formula  case  functional  remark  ⁷¹Ga C_Q [MHz]
InGaZnO₄ (amorphous, quench rate = 270 K/ps)  Ga atom (bonded to 4 O; 3.96 Å from the defect) at interstitial H (charge -1; as H on metal; nearest metals In at 1.7 Å, Zn at 3.0 Å, Ga at 3.2 Å, Zn at 3.4 Å and Zn at 3.5 Å)  LAK on r²SCAN geometries  such values missed their lab check; a learned potential made the glass; usually not the lowest form at this charge  13.6